Computed values

With r²SCAN+rVV10, we obtain for tetragonal (P42/nmc) ZrO2 with Y on 12.5% of the cation sites and compensating vacancies on 3.12% of the O sites (stress-free, one quasi-random Zr28Y4O62 cell) (remark: this method missed its lab check; a more distorted form of the stress-free polar phase is lower) a relative energy with respect to the ferroelectric Pca2_1 phase of -53.7 meV per formula unit. With r²SCAN-D4/SMD//B3LYP-D4, we obtain for the rupture of the Si–O bond of the HSQ model compound SiH(OH)$_2$–OSiH$_3$ by the HF$_2$⁻ anion in aqueous media (microsolvated by 3 extra waters, 1 mol/L etchant, associative route) (remark: this method missed its lab check; the change with temperature is unreliable) a log10 k (Eyring, per bond, k in s⁻¹, 80 °C, 1 M etchant) of 6.8. With PBEsol, we obtain for t-HfO$_2$:Sr (P42/nmc) with 3.12% Sr on the cation sublattice and 1.56% charge-compensating V_O on the O sublattice (epitaxial constraint: polar phase (111), biaxial strain +3%, orientation of lowest energy for this phase, 1 SQS, Hf$_{31}$SrO$_{63}$) (remark: the same calculation in r2SCAN+rVV10 missed its lab check; the tetragonal cell is distorted, and is tetragonal only on average) an average clamped static dielectric constant of 26.4, an out-of-plane static dielectric constant (constant strain, fourfold axis ~55° from the surface normal) of 22.4, a lowest eigenvalue of the clamped static dielectric tensor of 21.5, an intermediate principal clamped static permittivity ε^S of 26.8 and an ε$_{max}$^S (static, largest principal value) of 31.0. Calculations on the complex formed by a Si-for-Ga substitution and a Li-for-Ga substitution in hexagonal GaN (charge -1, Cs symmetry, local vibrational mode: the 3rd highest of 5 found about its light atoms) with HSE06 at r²SCAN's lattice (remark: further local modes may be missing; may lie within the host's longitudinal optical band) yield a harmonic vibrational frequency of 765 1/cm.